Calculations on Sn2Si3C2Ge3 (R3m) (+1.2% biaxial strain in the (0001) plane) with DFT-PBEsol yield a strain perpendicular to the (0001) plane of -0.517 %.
With DFT-PBEsol, we obtain for AgAl (P$\bar{6}$m2, No. 187) (+2.4% biaxial strain in the (0001) plane) a strain perpendicular to the (0001) plane of -1.696 %.
With DFT-PBE, we obtain for Ta3Mo3C4 (P3m1) (+1.6% biaxial strain in the (0001) plane) a strain perpendicular to the (0001) plane of -1.154 %.
Calculations on Al$_{4}$As$_{3}$P (R3m, No. 160) (+3% biaxial strain in the (0001) plane) with DFT-PBEsol yield a strain perpendicular to the (0001) plane of -1.522 %.
Calculations on HfS$_{4}$Ti (P$\bar{3}$m1, No. 164) (+2% biaxial strain in the (0001) plane) with PBE+D3(BJ) yield a strain perpendicular to the (0001) plane of -0.793 %.
Calculations on OsAgS3 (R3c) (+2% biaxial strain in the (0001) plane) with DFT-PBE yield a strain perpendicular to the (0001) plane of -3.525 %.
With DFT-PBE, we obtain for wurtzite CdS (P63mc) (+0.75% biaxial strain in the (0001) plane) a strain perpendicular to the (0001) plane of -0.681 %.
Calculations on wurtzite magnesium telluride (P6$_{3}$mc, No. 186) (-3% biaxial strain in the (0001) plane) with DFT-PBEsol yield a strain perpendicular to the (0001) plane of 2.741 %.
With DFT-PBEsol, we obtain for Ga3Al3As5Sb (P3m1) (+2% biaxial strain in the (0001) plane) a strain perpendicular to the (0001) plane of -0.976 %.
With DFT-r2SCAN, we obtain for Cu$_{3}$ScSe$_{3}$ (R$\bar{3}$, No. 148) (+3% biaxial strain in the (0001) plane) a strain perpendicular to the (0001) plane of -1.858 %.
Calculations on AlGa$_{5}$N$_{6}$ (P31m, No. 157) (+0.75% biaxial strain in the (0001) plane) with DFT-PBE yield a strain perpendicular to the (0001) plane of -0.342 %.
Calculations on Co$_{3}$Fe$_{3}$Si$_{2}$ (R3m, No. 160) (+1% biaxial strain in the (0001) plane) with DFT (LDA) yield a strain perpendicular to the (0001) plane of -0.625 %.
Calculations on Pb$_{4}$S$_{3}$Se (R$\bar{3}$m, No. 166) (-3% biaxial strain in the (0001) plane) with DFT-PBEsol yield a strain perpendicular to the (0001) plane of 3.300 %.
With PBE+D3(BJ), we obtain for 4H-tin(IV) sulfide (-0.8% biaxial strain in the (0001) plane) a strain perpendicular to the (0001) plane of 0.617 %.
With DFT-PBEsol, we obtain for FeInO$_{3}$ (P6$_{3}$/mmc, No. 194) (-2% biaxial strain in the (0001) plane) a strain perpendicular to the (0001) plane of 1.813 %.
Calculations on MoN$_{2}$W (P$\bar{6}$m2, No. 187) (-2% biaxial strain in the (0001) plane) with DFT-PBE yield a strain perpendicular to the (0001) plane of 1.388 %.
Calculations on Al$_{2}$N$_{7}$Sc$_{5}$ (R$\bar{3}$m, No. 166) (+1.5% biaxial strain in the (0001) plane) with DFT-PBE yield a strain perpendicular to the (0001) plane of -0.552 %.
Calculations on C$_{7}$HfTa$_{4}$W$_{2}$ (R3m, No. 160) (-0.75% biaxial strain in the (0001) plane) with DFT-r2SCAN yield a strain perpendicular to the (0001) plane of 0.642 %.
Calculations on Al$_{3}$As$_{4}$In (R3m, No. 160) (-1.6% biaxial strain in the (0001) plane) with DFT-PBE yield a strain perpendicular to the (0001) plane of 0.827 %.
Calculations on C$_{5}$GeSi$_{6}$ (P31m, No. 157) (+2% biaxial strain in the (0001) plane) with DFT-PBE yield a strain perpendicular to the (0001) plane of -0.399 %.
Calculations on Ge$_{3}$SiSn$_{4}$ (P3m1, No. 156) (+1.5% biaxial strain in the (0001) plane) with DFT-PBEsol yield a strain perpendicular to the (0001) plane of -0.778 %.
With DFT-PBEsol, we obtain for Ge$_{2}$Se$_{3}$Sn (P$\bar{3}$m1, No. 164) (+3% biaxial strain in the (0001) plane) a strain perpendicular to the (0001) plane of -2.743 %.
With DFT-r2SCAN, we obtain for GePd$_{6}$Si$_{2}$ (P$\bar{6}$2m, No. 189) (+2% biaxial strain in the (0001) plane) a strain perpendicular to the (0001) plane of -3.681 %.
With DFT (LDA), we obtain for lanthanum yttriate (P$\bar{3}$m1, No. 164) (+2.4% biaxial strain in the (0001) plane) a strain perpendicular to the (0001) plane of -3.451 %.
With DFT-PBE, we obtain for SSeZn$_{2}$ (P3m1, No. 156) (+1% biaxial strain in the (0001) plane) a strain perpendicular to the (0001) plane of -0.575 %.
With PBE+D3(BJ), we obtain for SSeW (P$\bar{6}$m2, No. 187) (-2.4% biaxial strain in the (0001) plane) a strain perpendicular to the (0001) plane of 0.877 %.
With DFT-PBEsol, we obtain for C$_{7}$Nb$_{3}$Ta$_{4}$ (R$\bar{3}$m, No. 166) (+3% biaxial strain in the (0001) plane) a strain perpendicular to the (0001) plane of -2.164 %.
With DFT-PBE, we obtain for GeSi3C (R3m) (+2.4% biaxial strain in the (0001) plane) a strain perpendicular to the (0001) plane of -0.869 %.
Calculations on KN$_{2}$O$_{8}$Sb (R$\bar{3}$, No. 148) (-1.5% biaxial strain in the (0001) plane) with DFT-PBE yield a strain perpendicular to the (0001) plane of 1.548 %.
With rev-vdW-DF2, we obtain for SnGe4STe4 (R3m) (+0.8% biaxial strain in the (0001) plane) a strain perpendicular to the (0001) plane of -0.810 %.
Calculations on S$_{3}$SeTi$_{2}$ (P3m1, No. 156) (-0.75% biaxial strain in the (0001) plane) with rev-vdW-DF2 yield a strain perpendicular to the (0001) plane of 0.486 %.
With DFT-PBEsol, we obtain for S$_{3}$SeZn$_{4}$ (P3m1, No. 156) (+1% biaxial strain in the (0001) plane) a strain perpendicular to the (0001) plane of -0.622 %.